Calculated properties

crystal & case & method & remark & charge state stable throughout the band gap of amorphous InGaZn4O7 [e] \\
\hline
gallium interstitial close to the amorphous Al2O3/amorphous InGaZn4O7 interface & 4.7 Å into the amorphous Al2O3 from interface 1, bonded to 5 O at charge +3, bonded to 1 Al + 2 O at charge +1 & HISS & one site in one model; shallow levels aren't counted & 3 \\